Calculated properties

## orthorhombic CuSbSnS₄ (space group Imma, no. 74), neutral S self-interstitial (Sᵢ), 28 atoms per supercell
r2SCAN results
largest host-atom relaxation distance: 1.329 angstrom

## monoclinic Sb₂AsS₂ (space group C2/m, no. 12), As-site C (C_{As}), sublattice concentration 1/6
rev-vdW-DF2 results
remark: doubtful: it includes the strain energy of another functional's geometry
substitution energy E_sub: 3.14 eV

## strontium palladium germanide Sr₃Pd₂Ge₄, thin (110)-oriented layer, slab thickness of about 8 Å, surface indexed in the ordered cell
optB88-vdW results
E_vac − E_F: 3.59 eV

## orthorhombic U₄B₃C₅ (space group Pmm2, no. 25), U-site Sc (Sc_{U}) (site 1 of 4), 25% Sc doping
SOGGA11 results
density of states N(E) averaged over approximately E_F ± 0.4 eV: 0.826 states/eV per atom

## W2SSeTe2 (space group P3m1)
HSE06 results
calculated largest energy gap near the Fermi level: 0.487 eV
calculated ε(lowest unoccupied) − ε(highest occupied): 0.487 eV

## tetragonal lithium aluminum selenide (LiAlSe₂) (space group I4̄2d, no. 122), Al-site Ge (Ge_{Al}), 10% Ge doping
PBEsol results
net magnetic moment of the simulation cell (spin only): 0.999 Bohr magnetons
maximum local spin moment: 0.167 Bohr magnetons

## monoclinic HCrO₂ (space group Cc, no. 9), neutral H self-interstitial (Hᵢ), 32-atom supercell, elemental reference states
MS-PBEl results
remark: doubtful: it includes the strain energy of another functional's geometry
E_form: 2.60 eV

## tetragonal Sr-La-Sn compound SrLa₂Sn₂ (100) (space group P4/mbm, no. 127), thickness t = 4.5 Å
HSE06 results
density of states N(E) averaged over approximately E_F ± 0.2 eV: 0.835 states/eV per atom

## Zr5TiC6 (space group C2/m), (100) surface, 13.8 Å film
HSE06 results
calculated band gap: 0.00 eV

## tetragonal rhodium zinc antimonide Rh₄Zn₃Sb (100) (space group I4/mmm, no. 139), thickness t = 10.8 Å
MS0 results
E_vac − E_F: 4.72 eV

## monoclinic Sc₃NO₃ (space group P2₁/m, no. 11), N-site Si (Si_{N}), sublattice concentration 1/4
rev-vdW-DF2 results
net magnetic moment of the simulation cell (spin only): 0.912 Bohr magnetons
maximum local spin moment: 0.182 Bohr magnetons

## tetragonal barium iron silicide BaFeSi₃ (space group I4mm, no. 107)
PBEsol+DMFT results
calculated band gap: 0.00 eV

## B2 CoGa (space group Pm-3m), Ta substituting for Co, 1 in 16
PBEsol results
substitution energy E_sub: 1.93 eV

## potassium copper telluride KCuTe, thin (112̄0)-oriented layer, roughly 11 angstroms thick, using the ordered phase's crystallographic axes, outermost potassium atoms replaced by rubidium
HISS results
calculated minimum direct energy gap: 2.560 eV

## tetragonal Y-Rh-Au compound YRhAu₂ (space group I4̄m2, no. 119), neutral Xe interstitial (Xeᵢ), 32-atom supercell, elemental reference states
HSE06 results
remark: doubtful: it includes the strain energy of another functional's geometry
E_form: 7.99 eV

## rhombohedral Rh-Pt-Zn compound RhPt₂Zn (space group R3̄m, no. 166)
MACE-MPA-0 (machine-learned potential) results
average volume per atom: 14.8 Å³/atom